DFT results

compound & space group & functional & remark & E_f [eV atom⁻¹] & experiment \\
\hline
Zr2AuNiCu2In2 & P-4m2 & PBEsol & - & -0.39 & - \\
Ru2Al3 & I4/mmm & r2SCAN & - & -0.77 & - \\
CdAlBSnO6 & R3 & HSE06 & doubtful: it includes the strain energy of another functional's geometry & -2.00 & - \\
CuCdAlTe3 & Cm & HSE06 & - & -0.52 & - \\
FeIn2 & Fddd & PBEsol & not the ground state & 0.32 & - \\
stibnite Sb2S3 & - & r2SCAN+D3(BJ) & - & -0.38 & formation enthalpy = -35.7 kcal/mol (291 K) \\
Na2Li2MoO4 & C2/m & optB88-vdW & doubtful: it includes the strain energy of another functional's geometry & -2.03 & - \\
HfNbS4 & P-3m1 & r2SCAN+rVV10 & - & -1.54 & - \\
full-Heusler ZrRu2Sn & - & PBEsol & - & -0.61 & - \\
SrAg2Te2 & C2/c & HSE06 & - & -0.83 & - \\
Sr2GaSiP & P21/m & HSE06 & doubtful: it includes the strain energy of another functional's geometry & -0.70 & - \\
KIBr2 & P6_3/mmc & r2SCAN & - & -1.17 & - \\
Ti2CSb & P63/mmc & HSE06 & - & -0.81 & - \\
LiMgRh8Zn2Ga4 & I4/mmm & LDA & doubtful: it includes the strain energy of another functional's geometry & -0.60 & - \\
Pb6Ge3Si5 & R3m & mBEEF & doubtful: it includes the strain energy of another functional's geometry & 0.32 & - \\
Ga3AlN2P2 & Pm & RPA@r2SCAN & - & -0.52 & - \\
Ag2AlGaTe4 & Pc & r2SCAN & - & -0.39 & - \\
VMnIrRh & Pmmm & N12 & doubtful: it includes the strain energy of another functional's geometry & -0.34 & - \\
Au9Li & Pmmm & PET-MAD-S 1.6 (machine-learned potential) & - & -0.12 & - \\
Ta8V3CrIr4 & Pm-3m & r2SCAN & - & -0.40 & - \\
NbIrCuAl5 & P3m1 & PBEsol & - & -0.35 & - \\
Co6NiTa2Sn2 & P3m1 & r2SCAN+rVV10 & - & 0.16 & - \\
NaTbTe2 & R-3m & MACE-MPA-0 (machine-learned potential) & - & -1.36 & - \\
Sb3GaS4Te2 & Cm & PBEsol & - & -0.10 & - \\